Simulation summary

Calculations on Pb transport along the coincidence interface of Rh(111) with α-Al2O3(0001), Al-terminated (coincidence-site match of 3:1 surface cells, θ = 30°, Al2O3 strain -2.2%, -2.2%) with r²SCAN (remark: this method missed its lab check; an idealized interface; the cell's two interfaces act on each other across the thin layer) yield a migration barrier of the pair of substitutional Pb and a vacancy on Rh sites (along [-101]) of 1.94 eV and a migration barrier of the pair of substitutional Pb and a vacancy on Rh sites (along [1-21]) of 1.94 eV.